| compound | space group | case | functional | remark | result | expt. |
|---|---|---|---|---|---|---|
| Sn<sub>3</sub>Si | #187 | - | r2SCAN | - | electronic DOS in a window of about ±0.2 eV centered on the Fermi energy 0.083 states/eV per atom | - |
| WVS2Se2 | P-6m2 | on the lattice of TaWS2Se2 | PBE+D3(BJ) | - | ⟨d<sub>NN</sub>⟩ 2.460 angstrom; mean V-site bond distance (CN = 6) 2.482 angstrom | - |
| BiI | Fm-3m | - | PET-OMAD-S (machine-learned potential) | doubtful: it includes the strain energy of another functional's geometry | enthalpy of formation 0.12 eV/atom | BiI (C2/m): formation enthalpy -13.33 kcal/mol, or -0.289 eV/atom (298 K) |
| Zr<sub>3</sub>Sn<sub>3</sub>N<sub>8</sub> | #44 | - | PBE | without LO-TO splitting | ω<sub>max</sub>(Γ) 744 cm^-1 | - |
| Ge2SnTiO6 | P4/mmm | - | AM05+U | - | V/N 12.3 Å^3/atom | - |
| HfSnS<sub>2</sub>Se<sub>2</sub> | - | ultrathin sheet, ε<sub>biax</sub> = +1.5% in plane | HSE06 | doubtful: the gap is so narrow that the bands may be crossed or inverted | calculated smallest direct gap 0.855 eV | - |
| MgZnTe2 | R-3m | - | r2SCAN | - | electronic DOS in a window of about ±0.2 eV centered on the Fermi energy 0.165 states/eV per atom; Fermi-surface average of v<sub>F</sub> 4.040 10⁵ m/s | - |
| Ca<sub>2</sub>WTeO<sub>8</sub> | #82 | ε<sub>biax</sub> = -1% in the (100) plane | PBEsol | - | electron effective mass m* 1.12 m_e | - |
| NbS<sub>2</sub> | - | ultrathin sheet | GFN1-xTB (tight binding) | without LO-TO splitting | ω<sub>max</sub>(Γ) 357 cm^-1 | - |
| RbAuSe | Cmcm | +4.5% shear strain between [001] and [010] | PBE | - | calculated electronic band gap 1.72 eV | - |
| Th5Sb3 | P63/mcm | at 8 GPa | r2SCAN | - | lattice constant a 9.148 angstrom; c-axis lattice parameter 6.241 angstrom; ρ 11.20 g/cm^3; ⟨d<sub>NN</sub>⟩ 3.120 angstrom; minimum first-shell coordination distance d<sub>min</sub> of Th 3.120 angstrom; longest Th–neighbour distance in the first coordination sphere 3.357 angstrom | - |
| AlBNP | #187 | -2% [11-20] uniaxial strain | PBE | doubtful: the gap is so narrow that the bands may be crossed or inverted | calculated smallest direct gap 0.448 eV | - |
| MgAuZn<sub>2</sub> | #225 | - | PBEsol | - | lattice constant a 6.282 angstrom; ρ 9.431 g/cm^3; ⟨d<sub>NN</sub>⟩ 2.720 angstrom | - |
| La<sub>2</sub>ScAlO<sub>6</sub> | #123 | pressure: 1.5 GPa | LDA | - | lattice constant a 3.887 angstrom; c-axis lattice parameter 7.646 angstrom; ρ 6.406 g/cm^3; ⟨d<sub>NN</sub>⟩ 2.048 angstrom; minimum first-shell coordination distance d<sub>min</sub> of Al 1.797 angstrom; longest Al–neighbour distance in the first coordination sphere 1.944 angstrom | - |
| Au3Zn2 | R-3m | - | PET-MAD-S 1.6 (machine-learned potential) | - | bulk modulus 105 GPa | - |
| SrCaHf2O6 | P4/mmm | - | HSE06@PBE | - | calculated electronic band gap 5.57 eV | - |